pristine (10-10) facet of AlN, recoil ejection of N from the surface, kick 50° from the outward normal at a random open azimuth to the N atom, which has 3 N-Al bonds to the surface and is outermost, 0.93 nm² cell at 0 K, one trajectory after a recoil of 10.58 eV | r2SCAN molecular dynamics | kinetic energy of the N along the normal (at 88.5 fs): 0.34 eV
bare β-Si3N4(10-10), recoil ejection of N from the surface, 10.2 eV primary knock-on atom N in the topmost position, 2 N–Si bonds to the slab, directed along the normal toward vacuum, 1.32 nm² cell, 0 K, one simulation | r2SCAN molecular dynamics | kinetic energy of the N along the normal (at 60.62 fs): 1.00 eV